Computed values

[vdW-DF2] RbMgH2Cl (P4/mmm): calculated bandgap = 2.07 eV
[PBEsol] SrIrZn2 (R3m), -4.5% biaxial strain in the (0001) plane, other dimensions held: near-Fermi-level density of states (DOS, window half-width ≈ 0.2 eV) = 0.395 states/eV per atom, average Fermi velocity = 4.223 10⁵ m/s, strain energy = 68.20 meV per atom, average in-plane stress (tensile positive) = -11.83 GPa
[r2SCAN] monoclinic lanthanum niobate (LaNbO4) (P2/c, #13): Hill shear modulus = 57.96 GPa, Young's modulus E in the Hill approximation = 153.3 GPa, Hill-averaged Poisson ratio = 0.323, longitudinal wave velocity of the polycrystalline aggregate = 6.100 km/s, polycrystalline transverse sound velocity = 3.121 km/s
[r2SCAN+rVV10] Ca2P (R-3m): V/N = 34.6 A^3/atom
[HSE06] tetragonal AuCu3Zn4 (P4/mmm, #123), lattice parameters set to Pt3AuZn4 values: calculated bandgap = 0.00 eV
[AM05] hexagonal GaSrZn (P63/mmc, #194): calculated bandgap = 0.00 eV
[r2SCAN] monoclinic MgPb2S4Sn (P2/m, #10): D_calc = 5.961 g/cm^3, mean NN distance = 2.804 Å, unit-cell parameter a = 7.038 Å, b = 4.045 Å, cell parameter along the c axis = 7.096 Å, lattice parameter β (conventional cell) = 109.0 degrees
[MACE-MPA-0 (machine-learned potential)] tetragonal AuGe2Zr (P4/nmm, #129): V/N = 18.3 A^3/atom
[r2SCAN] RuNiCuAl2 (I4mm), -1.2% uniaxial strain along [110]: near-Fermi-level density of states (DOS, window half-width ≈ 0.2 eV) = 0.412 states/eV per atom, polarization-averaged intraband plasma energy = 5.180 eV, orientationally averaged ρλ figure of merit = 10.60 10⁻¹⁶ Ω m², strain energy = 1.433 meV per atom, uniaxial stress σ (positive in tension) = -3.162 GPa
[LDA] orthorhombic magnesium germanium nitride (Pna21, #33) (remark: doubtful: it includes the strain energy of another functional's geometry): formation energy = -0.90 eV/atom
[r2SCAN] rhombohedral Al4CdN4Te (R3m, #160) (remark: without LO-TO splitting): ω_max(Γ) = 777 cm-1
[r2SCAN+D3(BJ)] Si2TeS3 (Cm) (remark: doubtful): harmonic mean of the directional hole effective masses = 1.844 m_0
[r2SCAN] Sn7Si (R3m), +0.75% biaxial strain in the (11-20) plane (remark: without LO-TO splitting): ω_max(Γ) = 319 cm-1
[vdW-DF2] tetragonal CoMnZn4 (P4/mmm, #123), -2% [100] uniaxial strain: magnetic moment per atom = 0.41 Bohr magnetons per atom
[PBEsol] orthorhombic Lu2S2Te (Immm, #71) (remark: doubtful): conduction-band effective mass = 0.56 m_0
[PBEsol] anatase titania (I41/amd, #141), -1% (100) biaxial strain: calculated bandgap = 2.05 eV; vs observed: unstrained TiO2 (anatase, I41/amd): band gap = 3.2 eV